Formula, Space group, Case, Theory, Remark, a-axis κph within one 100 nm crystallite [W m-1 K-1], Intragranular κ_lat along the b axis (grain size 100 nm) [W m-1 K-1], "Single-grain lattice thermal conductivity κl (c axis, 100 nm grain) [W m-1 K-1]"
SnW2O8, P2/c, at 300 K, DFT (r2SCAN), -, 5.5, 4.1, 5.4
Sc2Ti2O7, C2/m, at 300 K, DFT (r2SCAN), -, 5.4, 4.3, 4.3
ordered Mg0.5Zn0.5S, Pmc21, T/K = 600, DFT (r2SCAN), -, 4.8, 3.1, 3.6
NiMnCr2O6, R3, T/K = 300, r²SCAN+U, -, 13, 13, 13
TlCuAsO4, C2/c, T/K = 300, DFT (r2SCAN), -, 0.96, 1.3, 0.55
Ca2CdAs2, Cmc21, T/K = 300, r²SCAN+rVV10, -, 1.9, 0.99, 1.2
Mn11Pd21, P4/mmm, at 300 K, DFT (r2SCAN), "metallic, and in good metals electrons carry most of the heat; the lattice part leaves out scattering by electrons, so may be too high", 3.1, 3.1, 3.6
MnSc2S4, C2/m, T/K = 600, DFT (r2SCAN), -, 1.1, 2.1, 1.5